Calculated properties

formula  space group  case  theory  result
Ca1 Cu1 P1  P6$_3$/mmc  $\mathrm{Mg_{Cu}}$, 1 in 8  r²SCAN  density of states within about 0.4 eV of the Fermi level 0.315 states/eV per atom
As2 Sb2 Zn4 Zr1  P4/mmm  $\mathrm{S_{As}}$ (4-fold site), 12.5% S  GGA-PBEsol  density of states within about 0.4 eV of the Fermi level 0.309 states/eV per atom
Ge1 Si3 Ti2 Zr2  P1  $\mathrm{O_{i}}^{0}$, 32-atom cell  DFT-LDA  density of states within about 0.4 eV of the Fermi level 0.425 states/eV per atom
Ni2 Pt3 Y1  Cmmm  -  vdW-DF-cx  density of states within about 0.4 eV of the Fermi level 0.938 states/eV per atom; largest spin moment on one atom 0.002 μB
Mo1 S2 Te6 W3  Pm  -  r2SCAN+D3(BJ)  density of states within about 0.4 eV of the Fermi level 0.248 states/eV per atom
BaPd2SbBi  Pmm2  neutral Bi interstitial, 30-atom cell  GGA-PBE  density of states within about 0.4 eV of the Fermi level 0.444 states/eV per atom
N3 Ti1 Zr2  P$\bar{3}$m1  -  optB88-vdW  density of states within about 0.4 eV of the Fermi level 0.369 states/eV per atom
ScNi2  Fd-3m  -  GGA-PBE  density of states within about 0.4 eV of the Fermi level 0.831 states/eV per atom